Within DFT-r2SCAN, interstitial H$_{2}$ in a-InGaZnO with In:Ga:Zn = 4:2:3 (average over sites adjacent to voids) (remark: a learned potential made the glass; not checked against measurements) is found to have a lowest single-jump migration energy E$_{m}$ of H$_{2}$ (charge 0) of 1.33 eV.
A scandium dopant on a carbon site ($\mathrm{Sc_{C}}$) in 4H-CSi (4H, h-site C, charge +3, 2 unpaired electrons, Sc off-site, interstitial-plus-vacancy-like, no free-carrier scattering, direction-averaged) was studied in PBEsol (partly with r2SCAN force constants) + T-matrix and Boltzmann transport (remark: the same calculation in r2SCAN missed its lab check on dopants that give free carriers; the defect's scattering is probably a little low; leaves out scattering by the defect's spin or reorientation; from a small supercell, whose images affect the defect strongly), where its defect density required to reduce the lattice thermal conductivity by 10% at 300 K equals 1.1e+18 cm^-3 and its defect density required to reduce the lattice thermal conductivity by 50% at 300 K equals 2.5e+19 cm^-3.
The band of the Ga-O stretch of O bonded to Ga and Si (one mode per cell) at the reacting site after the step O-SiH2(NHtBu)* + H2O → O-SiH2(OH)* + tBuNH2 (earlier: SiH2(NHtBu)2 binds at O-H and loses NHtBu as tBuNH2) on amorphous InGaZnO4 with 6.9 OH per nm² (1.2 nm² cell) was studied in r2SCAN+rVV10 (remark: such values missed their lab check in r2SCAN+rVV10; one small patch, and a learned potential made the glass; the product may have lower forms), where its band position (harmonic approximation) equals 538 cm^-1 and its ν̃_harm with H replaced by ²H equals 492 cm^-1.
Within BEEF-vdW on rescaled rev-vdW-DF2 geometries, the Ti$_{5}$Si$_{3}$(0001) slab with one Ag atom substituted at the Si site 5.1 Å below its Si/Ti-terminated surface (remark: the same calculation in rev-vdW-DF2 missed its lab check on pure metals) is found to have a formation energy of substitutional Ag on the Si site (referenced to the elemental solids) of 3.07 eV.
planar-constrained hexagonal h-ZnO doped with Zr on 4.17% of cation sites and charge-balanced by 4.17% cation vacancies (zero stress, one Zn$_{44}$Zr$_{2}$O$_{48}$ special quasirandom structure (SQS)) was studied in DFT-PBEsol (remark: not checked against measurements), where its ΔE relative to wurtzite equals 85.2 meV per formula unit.
Within DFT-r2SCAN, a single Sr impurity atom in amorphous BN with sp² bonding (q = +2, average of the lowest-energy sites of the cells) (remark: the glass is a bond-switching model) is found to have a Bader charge of Sr of 1.65 e and a total spin moment M$_{tot}$ of 0.0 μ_B.
Within DFT-r2SCAN, an O atom (bonded to 3 In and 1 Ga; 3.18 Å from the defect) at an O vacancy holding one H (charge +1; as H on metal; the missing O was bonded to 2 In and 2 Ga; nearest metals Ga at 1.9 Å, In at 2.1 Å, In at 2.3 Å, Ga at 2.5 Å and Ga at 3.7 Å) in amorphous In-Ga-O with In:Ga = 1:2 (remark: not checked against measurements; a learned potential made the glass; the structure isn't a minimum in HSE06; without the cell's charged background, about 0.2 eV higher per unit of positive charge; with the core hole its sign may differ) is found to have an initial-state O 1s core-level binding energy shift relative to the O average in the defect-free film of 0.01 eV and an initial-state contribution to the O 1s binding energy shift, referenced to the same atom with no defect present of 0.19 eV.
the gas-phase dissociative ionization e⁻ + Mo(vtms)(CO)4 → Mo(CO)4 + SiMe3(vinyl)⁺ + 2 e⁻ (vtms: vinyltrimethylsilane) was studied in PBE0-D3(BJ)//ωB97X-D3(BJ) (remark: not checked against measurements; a structure keeps a stray imaginary mode), where its reaction threshold energy from thermochemistry at 0 K equals 10.51 eV.
Within optB86b-vdW on r2SCAN geometries, gallium diffusion by exchange with a vacancy in molybdenum carbide Mo$_{2}$C in Pbcn, #60 (Mo-site substitution plus Mo vacancy, a < c < b cell convention) (remark: not checked against measurements) is found to have a vacancy–solute binding energy, positive for attraction of 0.49 eV.
The oxygen-yttrium pair ($\mathrm{O_{i}}$–$\mathrm{Y_{Al}}$) in α-Al$_{2}$O$_{3}$ (lowest-energy structure taken separately for each charge) was studied in DFT-HSE06 (remark: not checked against measurements), where its relaxation volume for q = +2, E$_{F}$ at the VBM equals 24.4 Å3 and its relaxation volume in charge state +2 with the Fermi level at the conduction band minimum equals 40.9 Å3.
The titanium-nitrogen pair ($\mathrm{Ti_{Hf}}$–$\mathrm{N_{O}}$) in baddeleyite-type HfO$_{2}$ (charge +2, spin 1/2, on the O site with 3 Hf at a mean 2.08 Å, about C1 symmetry, nucleus: Ti with 6 O at 1.92 to 2.26 Å and 1 N at 2.01 Å, part of the defect, 2.01 Å from the atom with the most spin) was studied in r2SCAN on HSE06 geometries, where its local spin population from Voronoi analysis equals -0.036 electrons.
A Ga atom (bonded to 5 O; 3.80 Å from the defect) at an O vacancy (charge +2; the missing O was bonded to 1 In and 2 Ga; nearest metals Ga at 1.8 Å, Ga at 2.3 Å, In at 2.5 Å, In at 3.1 Å and In at 3.4 Å) in amorphous In-Ga oxide (In:Ga = 1:1) was studied in LAK on r2SCAN geometries (remark: such values missed their lab check; a learned potential made the glass), where its C_Q(⁷¹Ga) equals 13.0 MHz.
aqueous [Co(H3SiO4)(OH)(H2O)4]⁺ (octahedral, singlet, ligand bound by 1 O, protonated at O ×3; ligand, in any protonation state: silicate) was studied in ωB97M-V/SMD//B3LYP-D4 with no outer waters, where its highest occupied orbital eigenvalue ε$_{H}$ equals -10.512 eV, its LUMO eigenvalue (state may have diffuse character) equals -0.241 eV, its solvation energy ΔE$_{solv}$ in implicit solvent equals -381.2 kJ mol⁻¹ and its electric dipole moment with respect to the center of mass equals 13.66 D.
Within r2SCAN on HSE06 geometries, a molybdenum dopant on an indium site ($\mathrm{Mo_{In}}$) in bixbyite In$_{2}$O$_{3}$ in Ia$\bar{3}$, #206 (charge +2, spin 1/2, on the In site with 6 O at a mean 2.19 Å, about C2 symmetry, nucleus: In with 6 O at 2.10 to 2.30 Å, 3.87 Å from the atom with the most spin, mean of 2 alike) (remark: the isotropic part lacks core polarization) is found to have a ¹¹⁵In isotropic hyperfine constant of 30.1 MHz and a ¹¹⁵In dipolar hyperfine coupling T (A∥ = A$_{iso}$ + 2T) of 0.89 MHz.
An ordered monolayer of the thiol C11H24S (R-SH → RS* + H*, R = undecyl, H* on a surface anion) on clean rutile SnO$_{2}$(110) (packing density 4.66 molecules/nm², 2 per supercell) was studied in BEEF-vdW on rev-vdW-DF2 geometries (remark: this kind of calculation missed its lab check; sensitive to the slab's thickness; such changes were mostly too negative; may be far off, as the layer closes the slab's gap), where its coating-induced vacuum level shift without band bending equals -2.41 eV.
Me-amd* → CH$_{3}$NC(CH$_{3}$)NCH$_{2}$* + H* on Co/Si-terminated CoSi$_{2}$(110) (Me-amd: N,N'-dimethylacetamidinate) was studied in RPBE//rev-vdW-DF2 (remark: not checked against measurements), where its ΔE$_{rxn}$ (species adsorbed separately) equals -0.05 eV.
Within RPBE//rev-vdW-DF2, the reaction Pt(Cp)* → Pt* + (Cp)* on Pt(111) is found to have an energy barrier for the surface reaction from the adsorbed initial state of 1.34 eV.
Within DD-PBE0 on HSE06 geometries, a tin dopant on a lanthanum site ($\mathrm{Sn_{La}}$) in hexagonal La$_{2}$O$_{3}$ in P$\bar{3}$m1, #164 (charge -2, spin 1/2, about C1 symmetry, nucleus: O with 5 La at 2.39 to 2.88 Å, 3.38 Å from the atom with the most spin) (remark: this charge is never the stable one) is found to have an a$_{iso}$(¹⁷O) of -8.55 MHz, a uniaxial hyperfine constant b of the oxygen-17 nucleus (A∥ = a + 2b) of -2.34 MHz, a ¹⁷O quadrupolar coupling constant C$_{Q}$ of 1.52 MHz and a local spin population from Voronoi analysis of 0.022 electrons.
Within PBEsol on r2SCAN geometries, a tungsten dopant on a silicon site ($\mathrm{W_{Si}}$) in molybdenum silicide Mo$_{3}$Si in Pm$\bar{3}$n, #223 (element-rich limits at μ$_{i}$ = μ$_{i}$(pure element) or where a vacancy formation energy reaches zero, other compounds neglected) (remark: not checked against measurements) is found to have a solution energy of W under Mo-rich conditions, relative to bulk W of 1.00 eV and a solution energy of W under Si-rich conditions, relative to bulk W of 2.48 eV.
Within DFT-r2SCAN, the zinc sulfide ZnS in F$\bar{4}$3m, #216 (under [100] uniaxial tensile stress) (remark: past the first instability in r2SCAN) is found to have a smallest Christoffel matrix eigenvalue ρv² over all directions at 32.5% tensile strain of 0.5 GPa, a smallest Christoffel matrix eigenvalue ρv² over all directions at 35% tensile strain of -4.7 GPa, a smallest Christoffel matrix eigenvalue ρv² over all directions at 37.5% tensile strain of -11.0 GPa, a smallest Christoffel matrix eigenvalue ρv² over all directions at 40% tensile strain of -17.6 GPa and a smallest Christoffel matrix eigenvalue ρv² over all directions at 45% tensile strain of -31.5 GPa.
an N vacancy near the interface of Si$_{3}$N$_{4}$ deposited on the polar faces of GaN (1.8 Å into amorphous Si$_{3}$N$_{4}$ from interface 2 (N face, (000$\bar{1}$), of GaN), site bonded to 3 Si) was studied in DFT-HSE06 (remark: one site in one model; a metastable level; this method missed its lab check; includes rebonding), where its vertical transition level relative to the valence band maximum of GaN, q = 0 → +1 equals 1.73 eV, its energy gained by relaxing the defect in charge state +1 from the geometry of charge state 0 equals 1.32 eV and its ΔQ (+1/0) equals 3.7 amu^½ Å.
a free-standing (110) film of 6 cation layers cut from non-polar orthorhombic (Pbcn) ZrO2 (indexed on a 5.0 × 5.6 × 5.2 Å cell, bare, held to its symmetry) was studied in r2SCAN on r2SCAN+rVV10 geometries (remark: not checked against measurements), where its bulk energy difference ΔE, parent phase minus monoclinic (P21/c) phase equals 125.9 meV per cation.
interstitial H near the interfaces of the ZrO$_{2}$/SiO$_{2}$ stack on Si(001) (2.7 Å inside a-SiO$_{2}$, from interface 3, the second interface of SiO$_{2}$ with ZrO$_{2}$, bonded to 1 O in the +1 charge state and to 1 Si in the -1 state) was studied in HISS (remark: one site in one model; not converged with the cell's size; the same calculation in HSE06 missed its lab check), where its ε(+1/-1) − E$_{VBM}$, Si equals 0.62 eV.
An O atom (of a hydroxyl; neighbours Zn at 1.99 Å (which has 4 O), Zn at 1.99 Å (3 O), Zn at 2.25 Å (4 O); H at 0.993 Å; 0.99 Å from the defect) at an O vacancy holding two H (charge +2; as one H on metal and a hydroxyl; the missing O was bonded to 4 Zn; nearest metals Zn at 1.9 Å, Zn at 1.9 Å, Zn at 2.1 Å, Zn at 3.2 Å and Zn at 3.4 Å) in amorphous In-Zn-O with In:Zn = 1:3 was studied in r2SCAN ΔSCF (remark: a learned potential made the glass; without the cell's charged background, about 0.2 eV higher per unit of positive charge), where its ΔBE(O 1s) relative to the O mean in the defect-free film equals 1.99 eV.
Within ωB97M-V//ωB97X-D3(BJ), gaseous ZrF4(PH3) (name: tetrafluoro(phosphine)zirconium) (remark: not checked against measurements) is found to have an AEA (anion consists of loosely bound fragments) of 0.35 eV and a vertical detachment energy of the anion (weakly bound fragments) of 2.00 eV.
Within DD-PBE0 on HSE06 geometries, a manganese dopant on a hafnium site ($\mathrm{Mn_{Hf}}$) in ordered Hf$_{0.5}$Zr$_{0.5}$O$_{2}$ in Pc, #7 (polar orthorhombic phase, Hf and Zr in alternate (001) planes, charge -2, spin 5/2, about C1 symmetry, nucleus: O with 1 Hf at 2.08 Å, 2 Zr at 2.11 to 2.20 Å and 1 Mn at 2.34 Å, 2.34 Å from the atom with the most spin) is found to have an a$_{iso}$(¹⁷O) of -6.00 MHz, a uniaxial hyperfine constant b of the oxygen-17 nucleus (A∥ = a + 2b) of -1.22 MHz, a ¹⁷O quadrupolar coupling constant C$_{Q}$ of 1.34 MHz and a local spin population from Voronoi analysis of 0.036 electrons.
Within HISS, the boron-arsenic pair ($\mathrm{B_{Ga}}$–$\mathrm{As_{N}}$) in hexagonal GaN (overall spin moment 0 μB when the defect charge is +2, 1 μB when it is +1) (remark: such values missed their lab check) is found to have a vertical transition energy for radiative electron capture, initial charge state +2 of 0.96 eV and a vertical optical transition energy for hole ionization at q = +2 of 3.09 eV.
Within DFT (LDA), In-doped wurtzite GaN with In on 8.33% of cation sites (Ga$_{44}$In$_{4}$N$_{48}$ SQS (one configuration), (0001) film strained biaxially by +3%, homogeneous +P to -P or reverse switching through the layered hexagonal structure) (remark: the same calculation in r2SCAN+rVV10 missed its lab check; real films switch at far lower fields) is found to have a homogeneous-switching coercive field from the path's steepest slope, forward of 34.3 MV/cm and an E$_{c}$ (intrinsic, max. path slope, backward) of 34.3 MV/cm.
A substitutional iridium dopant ($\mathrm{Ir_{Si}}$) in diamond cubic Si in Fd$\bar{3}$m, #227 (q = -1) was studied in DFT-r2SCAN (remark: rough, as its electronic state depends on the k-points), where its separation between the iridium atom and each of its 3 nearest silicon atoms equals 2.29 angstrom, its Ir–Si stretching force constant for the 3 nearest Si neighbors equals 11.5 eV/Å², its 4th shortest Ir–Si interatomic distance equals 2.34 angstrom and its bond-stretching force constant k between Ir and its 4th closest Si atom equals 10.5 eV/Å².
Within RPBE, an ordered alloy with O on 1 of 16 Ge sites in Ge in Fd-3m (neutral Ge15O cell of symmetry Imm2, in tension along [111], other stresses relaxed) (remark: not checked against measurements; the cell distorts with no load, and only one orientation of that was followed; earlier instabilities weren't tested) is found to have an ideal strength in tension (first peak of the true stress vs. strain curve) of 8.30 GPa, an engineering tensile strain at peak stress of 17.5 % and a relative change in ideal tensile strength (ITS) compared with the undoped material of -23.9 %.
The reaction Zn(OCH3)* + F* + Si(CH3)3(OCH3)(g) → Zn(OCH3)2* + SiF(CH3)3(g) at the added Zn atom (originally bonded to 5 F) on ZnF2(110) with one added ZnF2 unit (1.65 nm² cell) was studied in HSE06-D3(BJ)//r2SCAN+rVV10 (remark: not checked against measurements), where its reaction energy of the ligand's uptake equals -0.36 eV.
Within rev-vdW-DF2//r2SCAN+rVV10, the reaction O-InMe2* + OH → O-InMe(OH)* + Me (ligand's substitution by a radical; following O-H* + InMe3 → O-InMe2* + CH4; the grafted In is bonded to one O and one OH of the surface) on (101)-oriented alpha-cristobalite SiO$_{2}$ with a silanol number of 4.9 OH/nm2 (all single silanols) (calculated in a cell of 1.63 square nanometers) (remark: not checked against measurements; no saddle was found; the barrier from the intact adsorbed state is unknown) is found to have an overall barrier for reaction and desorption, taken as the largest uphill energy difference from any earlier to any later state of 0.30 eV.